## K3NdAs2S8 (#15), start: r²SCAN
G₀W₀@r2SCAN results
remark: 4f levels left out
minimum over k of Ec(k) − Ev(k) in r2SCAN-based G0W0: 3.72 eV
difference between the direct and fundamental band gaps (G0W0 from r2SCAN): 0.16 eV

## Sc2SiTe (#194)
r²SCAN results
total magnetic moment per atom: 0.0 μ_B/atom

## NdMn4Si2 (P42/mnm), (310) surface
r²SCAN results
workfunction: 4.1 eV

## Ni5O4(AsO4)2 (#12)
r²SCAN results
volume per atom: 11 Å³ per atom

## Sc3Ni2In3 (10-11) (#189), spin polarisation off
r²SCAN results
surface energy σ: 1.4 J/m2

## Ga4SnSb2Se (I-42m)
r2SCAN+rVV10 results
rigidity modulus: 31 GPa
E: 79 GPa

## Pd3B (001) (#62)
RPBE results
remark: on (001), next to B and Pd
dissociation barrier of adsorbed O2 (RPBE): 0.254 eV
final-state energy EFS for O2 dissociation (adjacent fragments, RPBE): -2.82 eV

## LiTiVO4 (011) (#74)
r2SCAN+U+rVV10 results
surface energy σ: 1.4 J/m2

## CdGaSbTe (Pmn21)
lattice dynamics at Γ (perturbation theory in HSE06+D3, with r2SCAN's k-mesh correction) results
frequency of the softest optical mode at the Brillouin-zone center: 31 cm⁻¹
highest zone-centre vibrational wavenumber excluding the longitudinal-optical (LO) shift: 237 cm⁻¹

## Ag8Al8PoS15 (#5)
r²SCAN results
mass density: 4.21 g/cm³
cohesive energy (E_coh): 3.91 eV per atom

## BTe (P63/mmc)
r2SCAN+rVV10 results
theoretical VBM–CBM gap: 1.2 eV

## PbMg7Zn24O32 (P1), wavelength: 470, thickness: 1000, diameter: 30, bias: 2, gap: own, bands: semilocal
r2SCANh, with r2SCAN's spin-orbit correction results
theoretical absorber energy bandgap (Eg) in the photodiode: 2.10 eV

## Ba2NiUO6 (#225), interstitial Cu atom
r2SCAN+U results
binding energy (BE) of one additional Cu atom: -2.86 eV
effective volume of one added copper atom: 17.9 Å3
difference in total cell magnetic moment (with minus without one interstitial Cu atom): 1 Bohr magnetons

## Ni3B (trinickel boride) (#62), (120) surface plane, spin polarisation off
LDA results
workfunction: 5.2 eV

## CdBe15Te8S8 (#5)
r2SCANh results
theoretical Eg^SOC: 2.96 eV
mass density: 4.22 g/cm³
formation energy with respect to competing phases: 109 meV atom⁻¹

## BaLaTi2O6 (#123)
r²SCAN results
rigidity modulus: 106 GPa
E: 268 GPa

## Co3Ga4(PO4)6 (#2)
r2SCAN+U results
remark: the magnetic order is undecided
total magnetic moment per atom: 0.1 μ_B/atom

## L12 Zr3Al
r²SCAN results
square root of the Fermi-surface average of v_F²: 4.05 10⁵ m/s
plasma frequency along the a axis: 3.69 eV
ħω_p,b: 3.69 eV
c-axis plasma frequency: 3.69 eV

## Hf3C2N (#164)
GGA-PBEsol results
volume per atom: 12 Å³ per atom

## In3Se4 (#166)
optB86b-vdW results
sliding barrier ΔE_slide: 2.69 meV/Å^2
interlayer slip barrier (harder-to-shear interface if there are two): 2.69 meV/Å^2

## Hf2Sb3Te (Cm)
r2SCAN+rVV10 results
mass density: 9.58 g/cm³
formation energy with respect to competing phases: 26 meV atom⁻¹
cohesive energy (E_coh): 4.65 eV per atom
D(EF): 0.38 per eV per atom

## Al2SiTe (#12)
r²SCAN results
volume per atom: 27 Å³ per atom

## MgTi2O2(PO4)2 (P21/c)
r²SCAN results
total magnetic moment per atom: 0.0 μ_B/atom

## SrCu4As2 (#166)
r²SCAN results
total magnetic moment per atom: 0.0 μ_B/atom